An O atom (neighbours Ga at 1.90 Å (which has 5 O), In at 2.25 Å (6 O), In at 2.25 Å (6 O), In at 2.32 Å (5 O)) in underdense amorphous InGaZnO4 of density 5.53 g/cm³ (defect-free, quenched sample 1, 1 eV broadening, energy scale calibrated to ZnO's measured peak) was studied in r2SCAN with a full core hole (remark: such values missed their lab check; a learned potential made the glass), where its O K-edge absorption onset at a cross section of 0.25 Mb equals 531.55 eV, its center of mass of the O K-edge XAS spectrum between 528 and 548 eV equals 538.78 eV, its position of the 1st of 4 absorption peaks at the O K edge equals 533.0 eV, its O K-edge XAS peak position (peak 2 of 4) equals 534.8 eV, its O K-edge absorption peak energy (3rd of 4 peaks) equals 539.0 eV and its O K-edge XANES peak energy (peak 4 of 4) equals 546.4 eV.